First-principles data

## Li2PbTeO6 (R-3)
r²SCAN+rVV10 results
formation energy: -1.50 eV/atom

## MgGd$_{2}$O$_{2}$Se$_{2}$ (R-3m, no. 166)
r2SCAN results
formation energy: -2.81 eV/atom

## Pt$_{42}$Ni$_{5}$Ca (P-3m1, no. 164)
r2SCAN results
formation energy: -0.10 eV/atom

## ScCuBaSe$_{3}$ (Cmcm, no. 63)
r2SCAN results
formation energy: -1.74 eV/atom

## PdSiSe (Pca2$_{1}$, no. 29)
r²SCAN+rVV10 results
formation energy: -0.48 eV/atom

## Ga$_{2}$Te$_{3}$ (Cc, no. 9)
r²SCAN+rVV10 results
formation energy: -0.38 eV/atom
lab value: Ga2Te3 (F-43m): formation enthalpy -199 kJ/mol (298 K, calorimetry)

## CdLa$_{3}$LiO$_{6}$ (R-3c, no. 167)
r2SCAN results
formation energy: -3.00 eV/atom

## RhPtAs (P-62m)
r2SCAN results
formation energy: -0.32 eV/atom

## YLaBaSiO$_{3}$N$_{2}$ (Fmmm, no. 69)
r2SCAN results
formation energy: -2.61 eV/atom

## ZnNiAs (P-42m, no. 111)
r2SCAN results
formation energy: -0.20 eV/atom

## wurtzite ZnS (P63mc)
r²SCAN+rVV10 results
formation energy: -0.97 eV/atom
lab value: ZnS (phase not stated): formation enthalpy -205.6 kJ/mol (298 K)

## RuFe$_{23}$TeS$_{47}$ (Pm, no. 6)
r2SCAN results
formation energy: -0.49 eV/atom

## InCoY$_{2}$ (Cmcm, no. 63)
r2SCAN results
formation energy: -0.36 eV/atom

## Ag12GaIr11S24 (P-3m1)
r²SCANh results
formation energy: -0.47 eV/atom

## In$_{2}$Se$_{5}$ (Cc, no. 9)
r²SCAN+rVV10 results
formation energy: -0.46 eV/atom

## W16Mo15Os (Immm)
r2SCAN results
formation energy: 0.02 eV/atom

## LiSn2As3 (Cmc21)
r2SCAN results
formation energy: -0.16 eV/atom

## GaZnGeAs$_{3}$ (C222$_{1}$, no. 20)
r²SCAN+rVV10 results
formation energy: -0.29 eV/atom

## SnGaCo (F-43m, no. 216)
r2SCAN results
formation energy: 0.00 eV/atom

## Sn$_{19}$In$_{2}$Sr$_{19}$O$_{40}$ (C2, no. 5)
HSE06+D3 results
formation energy: -2.00 eV/atom

## CaB$_{2}$O$_{4}$-I
r²SCAN+rVV10 results
formation energy: -2.95 eV/atom
lab value: formation enthalpy -2077 kJ/mol (298 K)

## WHf$_{2}$Sc$_{6}$C$_{8}$ (Cm, no. 8)
r2SCAN results
formation energy: -0.67 eV/atom

## Hg$_{2}$SO$_{3}$F$_{4}$ (P2$_{1}$, no. 4)
HSE06+D3 results
formation energy: -1.40 eV/atom

## Mn3(AsO4)2 (P21/c)
HSE06 results
formation energy: -1.69 eV/atom
lab value: Mn3(AsO4)2 (phase not stated): formation enthalpy -2366.3 kJ/mol (single crystal, 298.15 K)